With transition-state theory on PBEsol with r2SCAN+rVV10's prefactor, we obtain for a single W adatom on one layer of pseudomorphic Ta on Mo(110) (remark: not checked against measurements; the added element's arrangement is assumed) a rate per path of hopping in the easiest direction (25 °C) of 66 s⁻¹, a rate per path of hopping in the easiest direction (100 °C) of 8400 s⁻¹, a rate per path of hopping in the easiest direction (250 °C) of 2.1e+06 s⁻¹ and a rate per path of hopping in the easiest direction (400 °C) of 4.5e+07 s⁻¹.

Calculations on MoF4 adsorbed on tetragonal MoSi2(110) with mixed Mo/Si termination with rev-vdW-DF2 (remark: this method missed its lab check) yield an adsorption energy (negative if bound) of -4.05 eV and a formation energy (against Mo(s), HF(g) and H2(g)) of -3.68 eV.

With transition-state theory on r2SCAN+rVV10, we obtain for the reaction O-H* + WCl5 → O-WCl4* + HCl at a full inhibitor layer of bis(dimethylamino)dimethylsilane (bound by SiMe2(NMe2)2 + H* → SiC4H12N* + C2H7N; 1.8 per nm²), less one molecule per cell, on amorphous Al2O3 surface bearing 7.2 OH groups per nm² (1.11 nm² cell, gas at 10 Pa) (remark: not checked against measurements; one patch of a glass that a learned potential made; the slab has a lower form; with estimated vibrations) a Arrhenius activation energy of the reaction from the adsorbed state (400 °C) of 0.60 eV, a log10 of the prefactor of the reaction from the adsorbed state in s⁻¹ (400 °C) of 13.8, a log10 of the rate constant of the reaction from the adsorbed state in s⁻¹ (400 °C) of 9.3, a log10 of the reverse rate constant in s⁻¹ (400 °C) of 8.3 and a log10 of the reaction probability per collision (400 °C) of 0.0.

With rev-vdW-DF2, we obtain for the surface reaction AlH2(N(CH3)3)(ads) → AlH2(ads) + N(CH3)3(ads) on Rh(111) (remark: this method missed its lab check) an activation barrier from the adsorbed reactant of 1.17 eV.

Calculations on W in place of one Co atom 3.8 Å below the Co/Si-terminated CoSi2(110) surface with r2SCAN+rVV10 on rescaled rev-vdW-DF2 geometries (remark: the same calculation in rev-vdW-DF2 missed its lab check on pure metals; metastable, as the impurity lies lower away from the site) yield a substitution energy (W taken from solid W, Co returned to ferromagnetic solid Co) of 2.70 eV.

With r²SCAN, we obtain for a Ga atom (bonded to 5 O; 3.45 Å from the defect) at interstitial H (charge -1; as a hydroxyl; nearest metals Ga at 2.4 Å, In at 2.6 Å, In at 2.6 Å, In at 2.6 Å and In at 2.9 Å) in amorphous 2:2:1 indium-gallium-zinc oxide (remark: such values missed their lab check; a learned potential made the glass; it may ionize in a larger cell; metals trap two of the electrons, and in HSE06 such forms are almost never as stable as charge +1; the sign means little, as η is near 1) a quadrupole coupling C_Q of ⁷¹Ga of -17.3 MHz and a field-gradient asymmetry η of 0.97.

With ωB97M-V/SMD//B3LYP-D4, we obtain for the Si(NH2)(NHSiH3)3 + H3PO4 reaction leading to SiH3(NH2) + Si(NH2)(NHSiH3)2(OP(O)(OH)2) in an aqueous medium (undissociated molecules at 1 mol/L in pure water, no explicit solvent) (remark: checked against only a few measurements) a Gibbs energy of reaction at 25 °C of -59.3 kJ/mol and an electronic energy of reaction of -71.2 kJ/mol.

Calculations on the gas-phase reaction HCl + cyclo[OSiH2OSiH2OSiH2] → HOSiH2OSiH2OSiH2Cl (second reactant: a molecular model of a siloxane ring of three Si; surface modeled: silica) with transition-state theory with Eckart tunneling on ωB97M-V//ωB97X-D3(BJ) (remark: not checked against measurements; part of the path wasn't followed, so the barrier may be higher) yield a log10 of the reaction probability per collision (100 °C, high-pressure limit) of -15.2, a log10 of the reaction probability per collision (200 °C, high-pressure limit) of -12.7, a log10 of the reaction probability per collision (300 °C, high-pressure limit) of -11.0 and a log10 of the reaction probability per collision (400 °C, high-pressure limit) of -9.8.

With HSE06 on r2SCAN geometries, we obtain for a Zn atom (bonded to 4 O; 2.47 Å from the defect) at interstitial H (charge -1; as a hydroxyl; nearest metals Ga at 2.4 Å, Zn at 2.5 Å, Ga at 2.7 Å, In at 2.9 Å and Zn at 3.0 Å) in low-density amorphous InGaZnO4 (5.53 g/cm³) (remark: such values missed their lab check; a learned potential made the glass; metals trap two of the electrons, and in HSE06 such forms are almost never as stable as charge +1; includes a lasting rearrangement of the glass) a quadrupole coupling C_Q of ⁶⁷Zn of 23.0 MHz.

With RPBE//r2SCAN+rVV10, we obtain for the reaction YH* + F* + SiH4(g) → YH2* + SiH3F(g) at a top Y atom (originally bonded to 8 F) on YF3(010) surface (1.66 nm² cell) (remark: not checked against measurements) a reaction energy of the ligand's uptake of 0.84 eV.

Calculations on Hf(OiPr)4 adsorbed on amorphous SiO2 with 4.1 Si-CH3 per nm² (coverage 0.34 per nm², intact) with rev-vdW-DF2//r2SCAN+rVV10 (remark: not checked against measurements; one small patch, and a learned potential made the glass; counts from the monomer, though the vapour can be largely dimers; at best metastable, as a reacted form is lower in r2SCAN+rVV10) yield an adsorption energy (negative if bound) of -0.81 eV.

Calculations on tetragonal Co2YB2 in I4/mmm with TASK (remark: not checked against measurements) yield a product ρλ of resistivity and mean free path (constant mean free path, along a) of 18.1 ×10⁻¹⁶ Ω m², a product ρλ of resistivity and mean free path (constant mean free path, along c) of 10.1 ×10⁻¹⁶ Ω m² and a product ρλ of resistivity and mean free path (constant mean free path, averaged over directions) of 14.3 ×10⁻¹⁶ Ω m².

Calculations on vacancy-compensated La-doped Pca2₁ HfO2, La on 18.8% of cation sites and vacancies on 4.69% of O sites (stress-free, one quasi-random Hf26La6O61 cell) with LDA (remark: not checked against measurements; the polar phase is strongly distorted) yield a mean optical permittivity of 5.04.

Calculations on polar orthorhombic (Pca21) Hf0.5Zr0.5O2 ((001) film at -2% biaxial strain, one quasi-random Hf16Zr16O64 cell, single domain, axis 1 the long one and 3 along the polarization as counted from fluorite) with LDA (remark: not checked against measurements) yield a piezoelectric constant d33,f of a clamped film (along its normal) of -2.47 pm/V.

With ωB97X-D3(BJ), we obtain for gaseous SbOF (name: fluorooxoantimony) a harmonic wavenumber (mode 1 of 3 in ascending order) of 249 cm-1, a harmonic wavenumber (mode 2 of 3 in ascending order) of 618 cm-1 and a harmonic wavenumber (mode 3 of 3 in ascending order) of 946 cm-1.

With harmonic transition-state theory on optB88-vdW//rev-vdW-DF2, we obtain for the dissociation of adsorbed BO into adsorbed B and O on Ru(0001) (remark: the same calculation in rev-vdW-DF2 missed its lab check on barriers) a log10 of the forward rate constant in s⁻¹ (200 °C) of -8.3, a log10 of the forward rate constant in s⁻¹ (300 °C) of -4.7, a log10 of the forward rate constant in s⁻¹ (400 °C) of -2.2 and a log10 of the backward rate constant in s⁻¹ (300 °C, per site at unit coverages) of 0.0.

Calculations on nitrogen substituting for oxygen in amorphous indium gallium zinc oxide (In:Ga:Zn = 1:4:1) (at an O site originally bonded to Zn at 1.96 Å, Zn at 1.98 Å, Ga at 2.02 Å, In at 2.17 Å, Fermi level at the conduction band minimum, against ½N2 and ½O2) with DD-PBE0 (remark: a learned potential made the glass; not checked against measurements, and a related check on crystals missed; a single hole may be bound too weakly; one site in one model) yield a formation energy (charge 0) of 4.95 eV.

Calculations on CNH adsorbed on Si-terminated Mo5Si3(110) with r2SCAN+rVV10//rev-vdW-DF2 (remark: the same calculation in rev-vdW-DF2 missed its lab check) yield a formation energy (against CH4(g), NH3(g) and H2(g)) of 2.05 eV.

Calculations on initially bare InP(110), after adsorbing 0.7 HBr per nm² (1.47 nm² cell) with r2SCAN+rVV10 (remark: this method missed its lab check on level shifts) yield a shift of the vacuum level from the unmodified surface (against the potential deep in the slab) of 0.29 eV.

Calculations on an O atom (neighbours Ga at 1.83 Å (which has 4 O), Zn at 1.96 Å (4 O), In at 2.24 Å (6 O)) in amorphous 1:3:6 indium-gallium-zinc oxide (defect-free, quenched sample 4, rearranged to a lower form, 1 eV broadening, energy scale calibrated to ZnO's measured peak) with LAK with a full core hole on r2SCAN geometries (remark: not checked against measurements; a learned potential made the glass) yield a peak cross-section of the O K-edge absorption (1st of 3 peaks) of 1.08 Mb, a peak cross-section of the O K-edge absorption (2nd of 3 peaks) of 0.47 Mb and a peak cross-section of the O K-edge absorption (3rd of 3 peaks) of 0.52 Mb.

Calculations on gaseous RhOCl2 (name: dichlorooxorhodium) with binary-encounter-Bethe (BEB) theory on Hartree-Fock orbitals with an ωB97M-V threshold (remark: not checked against measurements; Hartree-Fock's electronic state may differ from DFT's) yield a peak total electron-impact ionization cross section of 11.0 Å² and an electron energy at the peak of the ionization cross section of 82 eV.

With r2SCAN ΔSCF, we obtain for a Ga atom (neighbours O at 1.84, 1.89, 1.95 and 1.97 Å; H at 1.64 Å; nearest metal Ga at 2.94 Å; 1.64 Å from the defect) at interstitial H (charge -1; as H on metal; nearest metals Ga at 1.6 Å, In at 1.8 Å, Ga at 3.3 Å, In at 3.3 Å and In at 3.5 Å) in a-In-Ga-O (cation ratio In:Ga = 1:1) (remark: not checked against measurements; a learned potential made the glass; usually not the lowest form at this charge; includes a lasting rearrangement of the glass; without the cell's charged background, about 0.2 eV higher per unit of positive charge) a core-level Ga 2p binding-energy shift (relative to its element's mean in the defect-free film) of -0.17 eV.

With GGA-PBEsol, we obtain for the band of the scissor of BH2 bonded to two Ge (one mode per cell) at the reacting site after the step BH3(g) → BH2* + H* (at the two atoms of one dimer (bare Ge and bare Ge)) on bare silicon (001) surface with a 2×1 reconstruction (2.4 nm² cell) (remark: not checked against measurements; the product may have lower forms) an infrared intensity (per cell, field normal to the surface) of 6.3 km/mol.

With r2SCAN+rVV10, we obtain for ZnO:Cd (16.7 cat%), layered hexagonal structure with the layers fixed flat (stress-free, one quasi-random Zn40Cd8O48 cell) an effective coordination number of Zn of 4.3, a mean bond length of Zn of 2.027 Å, an effective coordination number of Cd of 4.8, a mean bond length of Cd of 2.215 Å, an effective coordination number of O of 4.3 and a mean bond length of O of 2.050 Å.